DFT results

Ca4ZnAl in P4/mmm, (110) surface, 7.8 Å film | r2SCAN | mean distance to the nearest neighbour 3.149 Å | distance between the film's outermost nuclei 5.373 Å | shortest distance between two atoms 3.047 Å
intermetallic EuCuGa3 in I4mm, no. 107, (100) surface, 4.2 Å thin film | PBEsol (remark: not the ground state) | mean distance to the nearest neighbour 2.584 Å | distance between the film's outermost nuclei 2.417 Å | shortest distance between two atoms 2.450 Å
intermetallic Pd3Bi in Pmma, no. 51, (100) surface, 11.7 Å thin film | r2SCAN | mean distance to the nearest neighbour 2.818 Å | distance between the film's outermost nuclei 9.536 Å | shortest distance between two atoms 2.788 Å
ZrNi2Sn in Fm-3m, (110) surface, 6.6 Å film | r2SCAN | mean distance to the nearest neighbour 2.641 Å | distance between the film's outermost nuclei 4.560 Å | shortest distance between two atoms 2.590 Å